Simulation summary

| crystal | symmetry | case | method | remark | result |
|---|---|---|---|---|---|
| (101)-oriented Ir$_{2}$NiO$_{6}$ surface | P4$_{2}$/mnm | 8.0 Å thick film | BEEF-vdW | doubtful: it includes the strain energy of another functional's geometry | surface energy 1.9 J/m2 |
| In$_{6}$AlSb$_{7}$ | I-4m2 | Ga dopant on an In site (site 1 of 3), 1 out of 12 | MACE-MPA-0 (machine-learned potential) | - | substitution energy -0.1 eV |
| Pt3In2 | P63/mmc | Tl substituting for In (site 2 of 3), 1 in 16 | DFT-r2SCAN | - | substitution energy 1.1 eV |
| (100)-oriented Sc$_{4}$Bi$_{2}$O surface | I4/mmm | 6.4 Å thick film | DFT (LDA) | doubtful: it includes the strain energy of another functional's geometry | surface energy 1.2 J/m2 |
| Zn$_{2}$Al$_{3}$ | P-3m1 | - | DFT-r2SCAN | - | lattice constant a 2.794 Å; lattice constant c 11.43 Å |
| (100)-oriented YAgS$_{2}$ surface | C2 | 6.6 Å thick film | r2SCAN+D3(BJ)-ATM | - | electron affinity 3.4 eV |
| ZrTi2In5 | I4/mmm | - | DFT-r2SCAN | - | lattice constant a 4.287 Å; lattice constant c 17.93 Å |
| MgCdZnSe$_{3}$ | P3m1 | neutral Se vacancy (next to 3 Cd and 1 Zn), 48-atom simulation cell, with respect to the elemental phases | DFT-HSE06 | doubtful: it includes the strain energy of another functional's geometry | formation energy 2.9 eV |
| La$_{4}$Zn$_{3}$Si$_{5}$ | P-6m2 | Al dopant on a Zn site (site 2 of 2), 1 out of 9 | DFT-r2SCAN | - | density of states within about 0.4 eV of the Fermi level 0.407 states/eV per atom |
| Mo$_{2}$Re$_{2}$S$_{5}$Te$_{3}$ | Pm | - | vdW-DF2 | - | density of states within about 0.4 eV of the Fermi level 0.427 states/eV per atom |
| D019 WIr$_{3}$ | - | - | DFT-PBEsol | - | density of states within about 0.4 eV of the Fermi level 0.567 states/eV per atom |
| (10-10)-oriented MgCuP surface | P-62m | 10.9 Å thick film | BEEF-vdW | doubtful: it includes the strain energy of another functional's geometry | surface energy 1.1 J/m2 |
| In$_{7}$GaPAs$_{7}$ | P1 | neutral In vacancy (site 3 of 7), 32 atoms/cell | DFT (LDA) | doubtful | net spin moment of the cell 0.001 μB; largest spin moment on one atom 0.000 μB |
| Fe3Al | Fm-3m | Co substituting for Al, 1 in 8 | DFT-PBEsol | - | lattice constant a 5.654 Å; mean distance from the doped site to its 8 nearest neighbours 2.392 Å; change in volume per atom -0.235 % |
| (110)-oriented IrNiCuAl surface | F-43m | 6.2 Å thick film | HISS | doubtful: the cell's symmetry or starting geometry may have kept it from a lower structure | work function 5.0 eV |
| W$_{7}$Mo | Im-3m | neutral W vacancy (next to 2 Mo and 6 W), 32-site supercell, μ_Mo at the Mo-rich limit | r2SCAN+SOC | doubtful: it includes the strain energy of another functional's geometry | formation energy 3.6 eV |
| (11-20)-oriented YAgAl surface | P-6m2 | 6.9 Å thick film | DFT-HSE06 | doubtful: it includes the strain energy of another functional's geometry | surface energy 1.3 J/m2 |
| ZrSiS$_{4}$ | P2/m | - | HSE06+D3(BJ) | doubtful: it includes the strain energy of another functional's geometry | energy of mixing from SiS2 and ZrS2 in the P-3m1 structure 147.3 meV/atom |
| Zr$_{4}$FeCo | I422 | neutral Zr vacancy, 24-atom simulation cell, with respect to the elemental phases | r2SCAN+rVV10 | - | formation energy 3.1 eV |
| CsK$_{2}$Cu$_{3}$Sb$_{2}$ | R-3m | - | optB88-vdW | - | calculated widest gap near the Fermi level 1.131 eV; calculated gap between filled and empty levels 1.131 eV |
| (010)-oriented Mn$_{2}$Fe$_{2}$Co surface | Fmmm | 5.9 Å thick film | SOGGA | doubtful | work function 4.8 eV |
| RbNa2AuO2 | Pnnm | (010) surface, 10.1 Å film | DFT-r2SCAN | - | ionization potential 2.6 eV |
| WGeSi | P4mm | Al dopant on a Si site (next to 1 Ge, 4 Si and 5 W), 1 out of 16 | DFT-r2SCAN | - | substitution energy -0.1 eV |
| Ga$_{5}$Al$_{2}$As$_{4}$Sb$_{3}$ | P1 | - | DFT-r2SCAN | - | lattice constant a 4.159 Å; lattice constant b 4.160 Å; lattice constant c 23.91 Å |
| (110)-oriented Nb$_{5}$Pd$_{4}$Au surface | P4/mmm | 3.9 Å thick film | r2SCAN+SOC | doubtful: it includes the strain energy of another functional's geometry | surface energy 2.1 J/m2 |
| Ag3AuSe2 | R32 | (10-10) surface, 6.3 Å film | DFT (LDA) | - | electron affinity 4.7 eV |
| (100)-oriented Nb$_{6}$NiCu surface | I4/mmm | 4.6 Å thick film | HISS | doubtful | density of states within about 0.2 eV of the Fermi level 0.805 states/eV per atom |
| PbZrF$_{6}$ (lead hexafluorozirconate) | Cmme | (110) facet, 6.2 Å thick film | DFT-HSE06 | - | calculated smallest direct gap 7.046 eV |
| La$_{2}$InGaO$_{6}$ | C2/m | - | DFT-r2SCAN | doubtful: the cell and its end members may not have kept one structure | energy of mixing from LaInO3 and LaGaO3 in the Imma structure 14.01 meV/atom |
| In2Al2As3Sb | P3m1 | Te substituting for Sb, 1 in 4 | DFT-PBEsol | doubtful | substitution energy 0.1 eV |
| GaAl7Sb4As4 | Pmm2 | - | SevenNet-l3i5 (machine-learned potential) | - | volume 27 Å³/atom |
| L12 Pt$_{3}$Sn | Pm-3m | Sb dopant on a Sn site, 1 out of 8 | r2SCAN+SOC | - | substitution energy 1.0 eV |